{"formula": "trigonal Zn2CdMgO4", "sg": "P3m1", "xc": "LDA", "remark": "without LO-TO splitting", "highest-frequency Γ mode without LO–TO splitting [cm^-1]": 623}
{"formula": "YVAl6", "sg": "I4mm", "xc": "PBEsol", "remark": "without LO-TO splitting", "highest-frequency Γ mode without LO–TO splitting [cm^-1]": 345}
{"formula": "orthorhombic AlIn2P2Sb", "sg": "Imm2", "xc": "MACE-MPA-0 (machine-learned potential)", "remark": "without LO-TO splitting", "highest-frequency Γ mode without LO–TO splitting [cm^-1]": 363}
{"formula": "tetragonal NiTiSi4", "sg": "P4/mmm", "xc": "PBEsol", "remark": "without LO-TO splitting", "highest-frequency Γ mode without LO–TO splitting [cm^-1]": 396}